At the PBEsol level, monoclinic MgCd2Sc6Ga3 (C2/m) shows a density of states within about 0.4 eV of the Fermi level of 0.718 states/eV per atom, a shear modulus (Hill average) of 40.59 GPa, a Young's modulus (Hill average) of 103.6 GPa, a Poisson's ratio (Hill average) of 0.277, a longitudinal speed of sound in a polycrystal of 5.068 km/s and a transverse speed of sound in a polycrystal of 2.817 km/s. According to v2-sregTM, Rh3Ni3Ru2Al8 (P4/mmm) (+1% biaxial strain in the (001) plane) has a density of states within about 0.4 eV of the Fermi level of 0.347 states/eV per atom. At the BEEF-vdW level, monoclinic La4IrO7 (C2/m) (-3% uniaxial strain along [010]) shows a density of states within about 0.4 eV of the Fermi level of 0.141 states/eV per atom. According to LDA, monoclinic Ni2GaSnAl (P2_1/m) has a density of states within about 0.4 eV of the Fermi level of 0.259 states/eV per atom. According to r2SCAN, orthorhombic Ti3NbAlCo (Amm2) has a density of states within about 0.4 eV of the Fermi level of 0.938 states/eV per atom, a spin polarisation near the Fermi level of 7.34 % and a largest spin moment on one atom of 1.691 μB. According to HSE06, MnAu14Sn (P4/mmm) has a density of states within about 0.4 eV of the Fermi level of 0.277 states/eV per atom, a spin polarisation near the Fermi level of -0.08 % and a largest spin moment on one atom of 4.626 μB. At the SG4 level, tetragonal Ta5Al3 (I4/mcm) (on the lattice of Ta5Ga3) (remark: doubtful: the average over energy may be far from the value at the Fermi level itself, and can even change the other way) shows a density of states within about 0.4 eV of the Fermi level of 0.667 states/eV per atom. At the rVV10 level, trigonal V2Pt2Se5Te3 (P3m1) shows a density of states within about 0.4 eV of the Fermi level of 0.590 states/eV per atom, a spin polarisation near the Fermi level of 62.06 % and a largest spin moment on one atom of 1.543 μB. According to LDA (VWN), hexagonal U2Fe3Si (P6_3/mmc) has a density of states within about 0.4 eV of the Fermi level of 1.553 states/eV per atom. At the PBEsol level, cubic Ba2Fe2O7 (Fd-3m) (on the lattice of Ba2Ru2O7) shows a density of states within about 0.4 eV of the Fermi level of 0.586 states/eV per atom, a spin polarisation near the Fermi level of 5.90 % and a largest spin moment on one atom of 2.419 μB. At the HSE06 level, cubic Cu2Sn3Pb (Pn-3m) (remark: doubtful) shows a density of states within about 0.4 eV of the Fermi level of 0.489 states/eV per atom. At the vdW-DF-C09 level, monoclinic W5Co2Ni5 (C2/m) shows a density of states within about 0.4 eV of the Fermi level of 0.962 states/eV per atom. At the r2SCAN+D3(BJ)-ATM level, C10H6Br2AgI4N2 (P-1) (at 3 GPa) (remark: doubtful: the average over energy may be far from the value at the Fermi level itself, and can even change the other way) shows a density of states within about 0.4 eV of the Fermi level of 0.118 states/eV per atom. According to r2SCAN, trigonal SrCoPdO6 (P-31m) (+2% uniaxial strain along [0001], other dimensions held) (remark: doubtful: a missing or small moment may come from starting with too little spin, or none) has a density of states within about 0.4 eV of the Fermi level of 0.625 states/eV per atom and a spin polarisation near the Fermi level of -30.09 %. According to r2SCAN, rhombohedral PuNi3 (R-3m) has a density of states within about 0.4 eV of the Fermi level of 1.385 states/eV per atom, a spin polarisation near the Fermi level of 63.20 % and a largest spin moment on one atom of 5.062 μB. According to optB88-vdW, orthorhombic Mo3VS8 (Pmm2) has a density of states within about 0.4 eV of the Fermi level of 0.309 states/eV per atom. At the LAK level, trigonal Hf5S2Se6Te2 (P3m1) shows a density of states within about 0.4 eV of the Fermi level of 0.169 states/eV per atom. According to BLYP, hexagonal Pd3InSn2 (P6_3/mmc) has a density of states within about 0.4 eV of the Fermi level of 0.512 states/eV per atom. According to r2SCAN, orthorhombic Ta2CoIrGe2 (Pmc2_1) (+2.4% biaxial strain in the (100) plane, other dimensions held) (remark: doubtful: the average over energy may be far from the value at the Fermi level itself, and can even change the other way) has a density of states within about 0.4 eV of the Fermi level of 0.409 states/eV per atom. At the LDA level, orthorhombic ZrSnTe10 (Amm2) (at 6 GPa) shows a density of states within about 0.4 eV of the Fermi level of 0.409 states/eV per atom. At the optPBE-vdW level, tetragonal HfZr2Hg3 (I4/mmm) (remark: doubtful: the average over energy may be far from the value at the Fermi level itself, and can even change the other way) shows a density of states within about 0.4 eV of the Fermi level of 0.803 states/eV per atom. At the r2SCAN+rVV10 level, Ge3Bi2Te6 (R3m) (at 0.5 GPa) (remark: doubtful: the average over energy may be far from the value at the Fermi level itself, and can even change the other way) shows a density of states within about 0.4 eV of the Fermi level of 0.258 states/eV per atom. According to LDA, monoclinic Sc5SiSe4S (C2/m) (-3% biaxial strain in the (001) plane, other dimensions held) has a density of states within about 0.4 eV of the Fermi level of 0.233 states/eV per atom. According to r2SCAN, orthorhombic Y2Pt10Zn3Ga (Amm2) has a density of states within about 0.4 eV of the Fermi level of 0.350 states/eV per atom.